Relaxed structures from a DFT study of these cases:
- C on O's site with added H near the interface of amorphous HfO2 on amorphous InGaZn4O7
- C on O's site near the interface of amorphous HfO2 on amorphous InGaZn4O7

They can include metastable forms and reference structures, such as a clean host or a free molecule. Learned potentials proposed many of the starting structures, and made any amorphous part.

A periodic cell (CGa11HHf40In11O156Zn44, charge +4, net moment 1 μB), relaxed in r2SCAN:
264
Lattice="11 0 0 0 11 0 0 0 26.5684" pbc="T T T"
O 4.377 8.647 0.132
O 0.025 7.16 0.545
O 2.975 6.492 0.61
O 9.709 9.482 0.826
In 1.398 2.558 0.872
O 6.782 8.893 0.853
Zn 7.337 7.031 1.057
O 1.888 10.025 1.071
Zn 0.038 10.839 1.09
Zn 5.918 1.77 1.338
O 6.152 5.494 1.287
Zn 2.841 8.363 1.382
O 1.332 4.518 1.465
O 5.238 10.942 1.51
In 7.946 10.453 1.567
Zn 4.388 5.95 1.928
Zn 3.363 0.087 2.008
O 10.807 1.55 2.058
Zn 10.156 7.869 2.152
O 7.739 1.376 2.308
Zn 5.519 9.075 2.424
O 2.542 1.78 2.461
O 5.281 3.17 2.484
O 8.838 4.048 2.595
Zn 6.84 4.252 2.644
O 8.412 7.195 2.744
Ga 9.23 2.293 2.792
O 4.158 7.792 2.813
Zn 1.455 5.169 3.223
O 7.02 9.862 3.542
O 3.432 5.398 3.615
O 0.076 6.474 3.637
In 3.674 3.135 3.711
Zn 0.929 1.755 3.756
O 10.23 9.139 3.881
O 3.924 10.544 3.868
In 8.991 5.603 4.024
Zn 5.743 0.187 4.288
O 1.661 3.467 4.373
Zn 8.165 8.565 4.376
O 9.875 1.784 4.526
Ga 3.572 7.075 4.501
O 7.036 4.711 4.569
O 2.142 8.348 4.68
Ga 0.348 7.911 4.765
Zn 10.045 10.861 4.755
O 4.909 1.985 5.067
Ga 2.722 10.065 5.112
O 1.223 0.283 5.213
Zn 6.276 3.25 5.52
O 8.135 7.07 5.621
O 4.944 7.343 5.678
Zn 0.977 4.556 5.836
O 9.968 4.842 5.768
Zn 6.401 6.073 5.872
Zn 9.488 2.963 6.098
O 8.925 10.27 6.219
O 2.227 5.939 6.306
O 6.091 10.775 6.266
O 10.885 7.805 6.53
Zn 5.438 8.951 6.607
Zn 4.534 1.011 6.733
Ga 1.052 1.303 6.784
O 7.753 2.298 6.788
O 3.579 9.92 6.763
O 0.358 2.974 6.937
O 5.469 4.558 6.927
Ga 7.688 0.394 6.969
In 9.398 6.365 7.18
Zn 3.728 5.265 7.356
Zn 10.274 9.47 7.435
O 2.691 1.19 7.654
Zn 1.587 7.165 7.723
O 10.872 0.359 7.873
O 7.868 5.308 8.199
O 6.36 8.143 8.226
O 5.251 1.906 8.385
In 6.668 3.5 8.413
Ga 2.66 10.382 8.397
O 1.48 8.947 8.503
Zn 0.707 4.08 8.591
O 10.921 5.886 8.679
O 7.529 0.036 8.817
O 2.667 4.122 8.759
O 3.442 6.744 8.812
Zn 3.442 2.414 9.097
O 9.641 8.448 9.051
Zn 4.548 8.233 9.226
Zn 5.649 0.417 9.557
Ga 0.125 1.079 9.566
In 6.647 6.256 9.58
In 7.725 9.065 9.576
O 4.15 10.12 9.574
O 10.983 2.817 9.844
O 1.681 0.153 9.963
O 5.428 4.606 10.12
O 7.604 2.999 10.32
Ga 10.16 6.424 10.312
In 0.388 9.355 10.257
Zn 8.181 1.16 10.405
In 3.427 5.31 10.388
O 9.897 0.169 10.671
O 5.793 7.79 10.706
O 3.849 1.879 10.929
O 8.337 6.385 10.896
O 0.238 7.573 11.248
O 6.455 0.717 11.335
Zn 5.759 2.661 11.423
Zn 8.497 4.341 11.412
O 10.38 4.937 11.52
In 3.388 10.836 11.538
Zn 0.487 3.384 11.588
O 8.024 9.229 11.621
O 2.289 4.342 11.877
O 3.476 6.727 12.063
O 1.645 9.762 12.172
Zn 1.896 7.856 12.312
Zn 9.431 10.326 12.334
Zn 2.729 2.478 12.449
Ga 4.993 7.715 12.366
Zn 6.582 10.229 12.644
Zn 8.023 7.487 12.701
O 4.721 9.527 12.664
O 0.745 2.082 12.984
Zn 10.871 5.689 13.214
O 5.343 3.265 13.251
O 8.032 4.071 13.271
O 6.124 6.758 13.448
O 3.534 0.815 13.486
Zn 2.79 5.309 13.55
Zn 6.329 4.863 13.846
Zn 1.04 10.759 13.821
O 7.936 0.395 13.922
O 9.441 6.828 13.9
O 1.376 6.856 13.867
O 10.158 9.871 13.965
O 7.344 8.899 14.146
H 6.687 1.975 14.353
O 2.737 3.293 14.402
Zn 10.875 8.15 14.463
Ga 8.865 3.214 14.628
Zn 3.873 10.155 14.633
C 7.522 1.361 14.713
O 10.477 4.415 14.724
Hf 4.419 2.306 14.751
Hf 0.799 2.679 14.985
O 1.909 9.427 15.112
O 4.327 8.307 15.156
O 3.203 5.719 15.409
O 1.25 0.827 15.471
Hf 6.213 7.763 15.529
Hf 8.568 9.829 15.521
O 9.923 2.038 15.634
O 7.048 5.849 15.627
Hf 9.157 5.874 15.77
O 4.79 0.625 15.907
Hf 2.401 7.533 15.856
O 7.571 1.026 16.035
O 4.992 3.689 16.13
O 0.396 7.289 16.201
O 8.679 7.843 16.207
O 8.263 3.925 16.316
O 6.735 9.552 16.572
O 10.293 9.75 16.566
O 1.58 3.396 16.759
Hf 1.269 10.456 17.022
Hf 3.238 4.548 17.057
O 5.342 6.845 17.242
Hf 5.948 0.18 17.489
Hf 8.909 2.169 17.486
Hf 6.455 4.873 17.473
O 2.616 8.862 17.483
O 9.758 5.939 17.699
Hf 10.298 7.94 17.806
O 2.75 6.304 17.948
O 2.191 0.89 18.015
O 10.47 0.927 18.11
O 7.787 0.655 18.533
Hf 0.996 2.353 18.543
O 10.171 3.393 18.506
O 4.77 4.409 18.497
Hf 4.133 7.855 18.52
O 7.549 3.362 18.639
O 4.89 9.884 18.616
O 7.412 6.003 18.836
O 8.711 8.804 18.816
O 0.278 9.562 18.794
O 5.24 1.571 19.095
O 2.322 3.894 19.125
Hf 9.039 4.897 19.405
O 0.528 7.157 19.448
Hf 9.514 10.623 19.551
O 5.633 7.602 19.883
Hf 4.174 3.266 20.089
Hf 1.767 5.678 20.11
Hf 7.657 7.829 20.25
O 3.009 7.559 20.347
O 2.493 10.396 20.3
Hf 4.43 10.969 20.324
O 0.877 2.026 20.537
Hf 7.201 2.057 20.453
Hf 1.194 8.847 20.512
O 9.114 1.36 20.619
O 10.898 4.739 20.671
O 8.996 6.5 20.808
O 5.872 3.53 21.02
O 6.31 0.358 21.132
O 8.473 3.815 21.085
O 3.521 4.969 21.128
O 10.937 10.45 21.084
O 3.508 1.604 21.192
O 8.479 9.613 21.18
Hf 10.277 2.772 21.552
Hf 4.766 7.503 21.738
O 4.691 9.563 21.82
Hf 1.736 0.626 21.877
O 10.843 8.012 22.106
O 1.427 6.049 22.213
O 6.777 8.113 22.155
Hf 10.209 5.942 22.405
O 1.821 9.526 22.531
O 5.778 5.954 22.629
O 7.382 2.236 22.684
Hf 6.537 10.147 22.746
Hf 6.771 4.166 22.825
Hf 9.869 9.891 22.839
O 10.935 1.241 22.862
O 1.897 3.255 23.045
Hf 3.086 4.753 23.131
O 10.386 3.967 23.198
O 8.338 5.622 23.306
O 3.522 7.243 23.305
Hf 1.483 7.789 23.484
O 8.285 10.92 23.538
O 4.723 3.572 23.606
O 2.326 0.807 23.876
O 8.806 8.391 23.867
Hf 7.143 7.121 24.106
O 5.685 0.481 24.15
Hf 0.604 2.432 24.491
O 10.951 6.694 24.489
O 5.928 8.824 24.461
O 0.025 9.573 24.579
Hf 7.688 1.564 24.654
Hf 4.087 1.952 24.766
O 7.36 3.734 24.844
Zn 9.274 4.14 24.936
O 2.503 5.669 24.857
O 9.539 2.078 24.972
O 2.241 8.45 25.238
O 5.649 6.151 25.255
Hf 3.959 7.187 25.425
Hf 1.952 10.452 25.423
Hf 9.883 8.112 25.634
O 2.488 2.828 25.651
O 0.072 4.037 25.777
O 3.768 0.168 25.884
O 8.264 6.944 25.891
Hf 5.587 10.164 26.034
O 0.729 0.937 26.101
O 5.402 2.538 26.16
Zn 6.005 4.421 26.155
O 7.308 0.324 26.263
Hf 1.135 5.662 26.382

A periodic cell (CGa11HHf40In11O156Zn44, charge +3), relaxed in r2SCAN:
264
Lattice="11 0 0 0 11 0 0 0 26.5684" pbc="T T T"
O 4.383 8.636 0.132
O 2.968 6.492 0.617
O 0.028 7.16 0.553
O 9.708 9.481 0.829
In 1.391 2.559 0.858
O 6.785 8.89 0.857
Zn 7.336 7.026 1.054
O 1.889 10.025 1.07
Zn 0.039 10.837 1.084
Zn 5.916 1.763 1.329
O 6.149 5.49 1.294
Zn 2.839 8.363 1.377
O 1.318 4.517 1.46
O 5.23 10.937 1.503
In 7.946 10.453 1.567
Zn 4.39 5.967 1.933
Zn 3.358 0.093 2.003
O 10.803 1.551 2.057
Zn 10.155 7.875 2.151
O 7.74 1.377 2.31
Zn 5.513 9.08 2.422
O 2.538 1.79 2.455
O 5.286 3.157 2.488
O 8.835 4.053 2.602
Zn 6.835 4.251 2.653
O 8.412 7.203 2.745
Ga 9.229 2.298 2.794
O 4.151 7.801 2.823
Zn 1.456 5.181 3.21
O 7.013 9.871 3.545
O 3.432 5.406 3.617
O 0.08 6.489 3.638
In 3.674 3.142 3.709
Zn 0.928 1.772 3.751
O 10.226 9.156 3.882
O 3.922 10.57 3.871
In 8.986 5.614 4.027
Zn 5.742 0.203 4.293
O 1.661 3.482 4.371
Zn 8.166 8.58 4.376
O 9.875 1.803 4.531
Ga 3.559 7.081 4.519
O 7.033 4.726 4.573
O 2.139 8.373 4.678
Ga 0.347 7.929 4.763
Zn 10.049 10.878 4.765
O 4.91 2.006 5.075
Ga 2.722 10.087 5.117
O 1.223 0.306 5.217
Zn 6.277 3.271 5.545
O 8.132 7.088 5.62
O 4.943 7.367 5.682
Zn 0.986 4.592 5.829
O 9.971 4.869 5.769
Zn 6.4 6.092 5.878
Zn 9.492 2.989 6.105
O 8.93 10.292 6.227
O 2.238 5.981 6.292
O 6.095 10.803 6.272
O 10.884 7.827 6.527
Zn 5.437 8.976 6.614
Zn 4.536 1.037 6.742
Ga 1.056 1.338 6.784
O 7.757 2.329 6.803
O 3.576 9.945 6.769
O 0.369 3.013 6.93
O 5.463 4.582 6.929
Ga 7.697 0.422 6.975
In 9.398 6.394 7.183
Zn 3.729 5.304 7.367
Zn 10.296 9.501 7.449
O 2.695 1.223 7.654
Zn 1.581 7.203 7.736
O 10.858 0.412 7.868
O 7.861 5.338 8.19
O 6.366 8.187 8.229
O 5.253 1.938 8.394
In 6.654 3.544 8.449
Ga 2.647 10.414 8.403
O 1.437 9.003 8.493
Zn 0.715 4.113 8.588
O 10.925 5.915 8.672
O 7.537 0.077 8.82
O 2.672 4.159 8.761
O 3.418 6.793 8.81
O 9.638 8.488 9.05
Zn 3.442 2.448 9.107
Zn 4.551 8.264 9.233
Zn 5.649 0.433 9.55
Ga 0.119 1.118 9.567
In 6.664 6.306 9.584
In 7.732 9.108 9.597
O 4.14 10.152 9.57
O 10.98 2.857 9.836
O 1.677 0.2 9.96
O 5.423 4.671 10.077
Ga 10.179 6.438 10.322
In 0.363 9.403 10.287
Zn 8.18 1.205 10.41
O 7.593 3.051 10.39
In 3.423 5.355 10.396
O 9.899 0.219 10.687
O 5.802 7.839 10.707
O 3.848 1.917 10.939
O 8.354 6.411 10.889
O 0.29 7.584 11.209
O 6.457 0.724 11.323
Zn 5.753 2.634 11.462
Zn 8.495 4.394 11.496
O 10.395 4.963 11.526
In 3.389 10.87 11.545
Zn 0.487 3.403 11.589
O 8.068 9.261 11.629
O 2.29 4.375 11.879
O 3.483 6.761 12.059
O 1.644 9.804 12.165
Zn 1.909 7.898 12.306
Ga 4.997 7.751 12.376
Zn 9.39 10.469 12.405
Zn 2.716 2.503 12.471
O 4.736 9.57 12.641
Zn 6.607 10.228 12.648
Zn 8.044 7.513 12.695
O 0.741 2.108 12.983
Zn 10.913 5.675 13.236
O 5.396 3.281 13.271
O 8.17 4.302 13.412
O 6.134 6.754 13.402
O 3.564 0.854 13.483
Zn 2.769 5.316 13.584
Zn 6.319 4.892 13.83
Zn 1.015 10.787 13.838
O 8.01 0.282 13.853
O 9.459 6.823 13.862
O 1.412 6.918 13.871
O 10.193 9.831 13.962
O 7.328 8.844 14.146
H 6.382 1.301 14.423
O 2.741 3.312 14.392
Zn 10.841 8.111 14.483
C 7.458 1.294 14.646
Ga 8.467 2.971 14.616
Zn 3.91 10.204 14.636
Hf 4.428 2.33 14.761
O 10.66 4.555 14.828
Hf 0.734 2.752 14.982
O 4.366 8.31 15.053
O 1.998 9.519 15.093
O 1.157 0.857 15.491
O 3.177 5.732 15.457
Hf 6.221 7.734 15.523
Hf 8.549 9.831 15.487
O 9.869 2.139 15.591
O 6.997 5.82 15.618
Hf 9.124 5.756 15.666
Hf 2.473 7.61 15.784
O 4.771 0.638 15.946
O 7.602 0.867 16.022
O 4.977 3.701 16.143
O 0.514 7.455 16.245
O 8.718 7.782 16.166
O 8.17 3.872 16.307
O 6.723 9.472 16.592
O 10.229 9.778 16.58
O 1.616 3.358 16.772
Hf 1.244 10.435 16.983
Hf 3.233 4.546 17.092
O 5.277 6.82 17.23
Hf 5.972 0.13 17.482
Hf 8.903 2.138 17.453
Hf 6.45 4.841 17.465
O 2.689 8.837 17.458
O 9.774 5.879 17.6
Hf 10.254 7.896 17.75
O 2.174 0.827 18.017
O 10.461 0.904 18.102
O 2.755 6.224 18.121
O 7.781 0.638 18.543
Hf 1.003 2.313 18.524
O 10.176 3.36 18.476
O 4.786 4.362 18.514
Hf 4.123 7.822 18.542
O 7.559 3.337 18.634
O 4.925 9.848 18.65
O 7.435 5.992 18.801
O 8.695 8.786 18.819
O 0.279 9.515 18.762
O 5.244 1.545 19.106
O 2.331 3.829 19.151
Hf 9.066 4.877 19.358
O 0.5 7.116 19.454
Hf 9.517 10.596 19.519
O 5.634 7.541 19.897
Hf 4.18 3.232 20.096
Hf 1.793 5.66 20.078
Hf 7.657 7.798 20.243
O 2.499 10.361 20.304
Hf 4.439 10.943 20.328
Hf 7.212 2.038 20.43
O 2.995 7.561 20.388
O 0.868 1.986 20.526
Hf 1.178 8.813 20.488
O 9.115 1.323 20.616
O 10.905 4.704 20.654
O 9.002 6.469 20.785
O 5.883 3.502 21.029
O 6.311 0.352 21.148
O 8.485 3.796 21.05
O 3.535 4.958 21.129
O 10.93 10.416 21.06
O 3.505 1.574 21.202
O 8.466 9.593 21.19
Hf 10.272 2.741 21.532
Hf 4.77 7.482 21.748
O 4.707 9.537 21.827
Hf 1.734 0.596 21.859
O 10.834 7.985 22.108
O 1.423 6.026 22.222
O 6.784 8.08 22.158
Hf 10.225 5.907 22.364
O 1.797 9.514 22.538
O 7.422 2.228 22.684
O 5.781 5.933 22.654
Hf 6.566 10.12 22.732
Hf 6.782 4.146 22.816
Hf 9.877 9.875 22.826
O 10.933 1.209 22.857
O 1.904 3.242 23.043
Hf 3.09 4.742 23.125
O 10.391 3.936 23.184
O 8.354 5.603 23.298
O 3.519 7.223 23.312
Hf 1.48 7.77 23.476
O 8.3 10.904 23.545
O 4.728 3.552 23.599
O 2.322 0.794 23.867
O 8.804 8.38 23.872
O 5.702 0.468 24.147
Hf 7.151 7.098 24.105
Hf 0.607 2.416 24.474
O 10.964 6.681 24.51
O 5.939 8.806 24.461
Hf 7.698 1.551 24.646
O 0.02 9.563 24.584
Hf 4.088 1.935 24.753
O 7.36 3.721 24.845
Zn 9.279 4.131 24.916
O 2.521 5.643 24.87
O 9.546 2.068 24.975
O 2.242 8.437 25.235
O 5.653 6.145 25.27
Hf 3.959 7.174 25.427
Hf 1.947 10.44 25.407
O 2.49 2.805 25.643
Hf 9.885 8.102 25.631
O 0.079 4.026 25.768
O 3.771 0.146 25.866
O 8.269 6.927 25.895
Hf 5.591 10.152 26.023
O 0.731 0.925 26.097
O 5.386 2.533 26.162
Zn 6 4.41 26.153
O 7.305 0.323 26.269
Hf 1.13 5.662 26.37

A periodic cell (CGa11HHf40In11O156Zn44, charge -1), relaxed in r2SCAN:
264
Lattice="11 0 0 0 11 0 0 0 26.5684" pbc="T T T"
O 4.38 8.587 0.151
O 10.943 7.098 0.557
O 2.934 6.453 0.686
In 1.473 2.49 0.838
O 6.767 8.94 0.923
O 9.71 9.477 0.872
Zn 7.347 7.08 1.119
Zn 0.145 10.765 1.052
O 6.178 5.524 1.319
Zn 5.91 1.759 1.421
O 1.863 9.942 1.443
O 1.268 4.446 1.474
Zn 2.861 8.34 1.489
O 5.171 10.949 1.53
In 7.985 10.48 1.6
O 10.859 1.55 2.013
Zn 4.437 5.999 1.982
Zn 3.322 0.032 2.142
Zn 10.163 7.912 2.181
O 7.807 1.415 2.319
O 2.635 1.835 2.458
O 5.398 3.218 2.546
Zn 5.54 9.102 2.527
O 8.903 4.1 2.667
Zn 6.925 4.332 2.701
Ga 9.306 2.338 2.78
O 8.427 7.237 2.772
O 4.234 7.772 2.892
Zn 1.477 5.152 3.213
O 3.457 5.382 3.594
O 0.123 6.489 3.639
O 7.041 9.937 3.583
Zn 0.995 1.818 3.698
In 3.752 3.191 3.731
O 10.275 9.161 3.891
O 3.978 10.569 4
In 9.043 5.698 4.107
Zn 5.777 0.224 4.372
O 1.731 3.493 4.424
O 9.986 1.859 4.51
O 2.191 8.342 4.543
Zn 8.227 8.725 4.508
O 7.095 4.86 4.611
Ga 3.593 6.989 4.641
Zn 10.17 10.922 4.725
Ga 0.41 7.939 4.754
O 5.05 2.052 5.01
O 1.268 0.279 5.075
Ga 2.734 10.011 5.163
Zn 6.418 3.332 5.509
O 8.295 7.187 5.647
O 5.055 7.351 5.702
O 10.067 4.946 5.837
Zn 1.068 4.68 5.887
Zn 9.58 3.055 6.112
Zn 6.539 6.119 6.084
O 8.894 10.318 6.065
O 2.407 6.081 6.188
O 5.987 10.829 6.369
Ga 1.187 1.363 6.612
O 0.107 7.931 6.565
Zn 4.674 1.324 6.748
O 7.803 2.36 6.657
O 5.338 4.463 6.842
Zn 5.31 8.956 6.761
Ga 7.696 0.467 6.87
O 0.5 3.02 6.92
O 3.263 9.46 6.88
In 9.484 6.564 7.295
O 2.851 1.095 7.353
Zn 10.229 9.566 7.393
Zn 3.741 5.344 7.48
Zn 1.97 7.671 7.557
O 0.028 0.37 7.655
O 7.653 5.528 7.897
O 6.279 8.388 8.35
O 5.197 1.999 8.512
In 6.463 3.722 8.508
Ga 2.653 10.462 8.458
O 7.694 0.249 8.686
Zn 0.713 3.944 8.71
O 10.753 5.632 8.701
O 3.42 6.91 8.753
O 9.382 8.409 8.763
O 1.366 9.16 8.803
O 2.663 4.15 8.906
Zn 3.331 2.357 9.235
Ga 0.235 1.004 9.388
Zn 5.755 0.413 9.456
In 6.793 6.576 9.494
Zn 4.552 8.303 9.585
O 4.154 10.232 9.608
O 2.029 0.815 9.788
O 10.697 2.679 9.775
O 5.401 5.071 9.828
In 7.72 9.4 9.828
O 10.067 0 10.347
Zn 8.343 1.356 10.343
In 10.915 9.036 10.344
O 7.369 3.089 10.369
Ga 10.276 5.971 10.418
In 3.435 5.524 10.451
O 8.432 6.185 10.828
O 6.239 8.117 10.845
O 6.854 0.105 11.059
O 4.009 2.084 11.115
O 0.443 7.194 11.131
O 8.988 8.999 11.529
In 3.295 0.027 11.555
Zn 5.923 2.345 11.639
Zn 8.337 4.322 11.59
O 3.767 7.367 11.55
Zn 10.685 2.711 11.743
O 10.372 4.623 11.688
O 1.523 9.879 11.92
O 2.276 4.779 12.053
Zn 2.05 8.021 12.092
O 9.055 1.701 12.28
Zn 2.647 2.818 12.316
Zn 9.456 10.774 12.274
Zn 8.352 7.46 12.494
Ga 5.245 8.075 12.467
O 4.738 9.844 12.616
H 5.02 3.96 12.87
Zn 6.316 0.006 13.046
O 0.958 1.975 12.951
O 4.959 4.928 12.964
Zn 0.417 5.609 13.032
O 6.603 7.21 13.395
O 3.337 0.842 13.62
C 6.215 1.972 13.555
O 8.224 4.275 13.553
O 1.505 7.158 13.735
Zn 1.16 10.995 13.705
Ga 8.079 2.373 13.839
Zn 3.188 5.227 13.783
O 9.633 6.748 13.844
Zn 6.556 5.239 13.922
O 10.25 10.079 13.885
O 2.942 3.292 14.284
Zn 10.814 8.239 14.281
O 7.123 9.694 14.321
Zn 4.041 10.203 14.584
O 10.938 4.368 14.669
O 4.474 8.191 14.729
Hf 4.567 2.103 14.88
Hf 1.105 2.762 14.95
O 2.116 9.742 14.962
O 9.226 1.617 15.136
Hf 9.268 5.338 15.329
Hf 8.74 10.428 15.331
Hf 2.553 7.753 15.483
Hf 6.51 7.932 15.485
O 0.918 0.946 15.632
O 2.934 5.78 15.606
O 7.242 5.987 15.611
O 4.693 0.535 16.113
O 4.989 3.739 16.091
O 0.592 7.961 16.133
O 8.471 8.402 16.063
O 8.188 3.856 16.249
O 7.534 0.489 16.586
O 10.21 10.065 16.624
O 1.88 3.291 16.784
Hf 1.265 10.317 16.871
O 5.299 6.502 17.039
O 9.785 6.076 17.145
O 5.883 9.058 17.052
Hf 8.733 2.128 17.176
Hf 3.371 4.648 17.236
O 2.866 8.758 17.26
Hf 6.564 4.734 17.365
Hf 10.033 8.087 17.422
Hf 5.861 0.019 17.722
O 10.263 3.554 18.038
O 1.929 0.706 18.098
Hf 4.459 7.886 18.219
O 10.115 1.072 18.303
O 7.231 2.827 18.312
Hf 0.896 2.316 18.502
O 2.994 6.247 18.469
O 4.907 4.255 18.57
O 0.279 9.402 18.641
O 7.654 5.79 18.745
O 8.717 8.65 18.92
O 4.736 9.836 19.018
O 7.464 0.214 19.067
O 5.081 1.46 19.233
O 2.317 3.8 19.211
Hf 9.544 5.113 19.184
O 0.311 6.849 19.389
Hf 9.357 10.6 19.561
O 5.613 7.388 19.867
Hf 4.184 3.205 20.126
Hf 1.825 5.655 20.161
Hf 7.199 1.958 20.303
Hf 7.642 7.68 20.316
O 8.639 3.611 20.36
Hf 1.034 8.739 20.369
O 0.62 1.982 20.509
O 2.377 10.287 20.57
Hf 4.34 10.94 20.589
O 10.921 4.652 20.744
O 2.698 7.553 20.769
O 8.973 1.103 20.852
O 8.958 6.384 20.945
O 5.899 3.377 21.13
O 10.862 10.317 21.056
O 3.319 1.642 21.208
O 3.561 4.951 21.245
O 8.346 9.492 21.302
O 6.149 0.5 21.456
Hf 9.999 2.727 21.567
Hf 4.68 7.352 21.708
Hf 1.563 0.694 21.842
O 4.69 9.42 21.933
O 10.942 7.954 22.068
O 6.697 7.969 22.183
O 1.381 5.876 22.36
Hf 10.196 5.879 22.493
O 7.867 2.518 22.687
O 5.758 5.856 22.659
Hf 6.587 10.022 22.735
O 10.82 1.124 22.948
O 1.712 3.193 22.944
Hf 9.882 9.841 22.856
Hf 6.539 4.035 22.989
O 1.602 9.701 23.02
O 10.29 3.916 23.209
Hf 2.93 4.616 23.183
O 3.576 7.234 23.404
Hf 1.552 7.684 23.44
O 8.276 5.461 23.46
O 4.62 3.442 23.638
O 8.28 10.86 23.577
O 2.355 0.95 23.793
O 8.836 8.232 23.785
Hf 7.098 7.051 24.113
O 5.724 0.563 24.242
Hf 0.524 2.432 24.491
O 10.964 6.706 24.481
O 6.063 8.866 24.526
Hf 7.752 1.48 24.67
O 10.758 9.67 24.761
Hf 4.058 1.838 24.854
Zn 9.132 4.115 24.909
O 2.459 5.625 24.895
O 7.175 3.551 24.99
Hf 1.828 10.395 25.021
O 9.537 2.066 25.126
O 5.589 6.086 25.272
O 2.135 8.373 25.276
Hf 3.893 7.122 25.506
O 2.393 2.886 25.567
Hf 9.847 8.077 25.647
O 10.978 4.082 25.737
O 3.658 10.991 25.775
O 8.184 6.978 25.918
O 0.811 0.863 26.054
Hf 5.554 10.148 26.083
O 7.278 0.367 26.334
Zn 5.896 4.368 26.286
O 5.1 2.567 26.375
Hf 1.077 5.622 26.415
